| formula | space group | case | theory | remark | specific surface energy [J/m²] |
|---|---|---|---|---|---|
| HfZr2N | Cmc21 | (100) facet, slab thickness = 6.4 Å | r2SCAN | - | 2.19 |
| BaBePH | P3m1 | (11-20) facet, slab thickness = 6.0 Å | PBEsol | - | 0.70 |
| MgRh2Si | Fm-3m | (110) facet, slab thickness = 8.4 Å | HSE06 | doubtful: it includes the strain energy of another functional's geometry | 1.58 |
| NbNi2Zn3 | P4/mmm | (110) facet, slab thickness = 8.1 Å | r2SCAN | - | 1.84 |